Calculated properties

Formula; Space group; System; Theory; Remark; Result
CaNaClBr2; Cmcm, orthorhombic; (100) surface, thickness t = 8.2 Å; SCAN+rVV10; -; ionization potential 6.51 eV
L12 Pt3In; Pm-3m; Fe substituting for In, 1 in 8; r²SCAN+rVV10; doubtful; net spin moment of the cell 5.371 μB
MoVSe4; Pmma; Cl substituting for Se (next to 1 Mo and 2 V), 6.25% Cl; rVV10; -; "lattice constant a 12.88 Å; lattice constant b 3.345 Å; lattice constant c 5.829 Å; mean distance from the doped site to its 3 nearest neighbours 2.481 Å; change in volume per atom -0.648 %"
CrLaS3; Pnma, orthorhombic; -; HSEsol; -; calculated band gap 0.62 eV